DFT results

wurtzite GaN (P6_3mc, No. 186), Sn-F pair (Sn_{Ga}–F_{i}), charge +1, spin 1/2, about C1 symmetry, nucleus: Ga with 4 N at 1.92 to 1.97 Å, 1.94 Å from the atom with the most spin | DD-PBE0 on HSE06 geometries | ⁶⁹Ga quadrupole coupling constant -16.1 MHz | atomic spin population (Voronoi partitioning) -0.006 electrons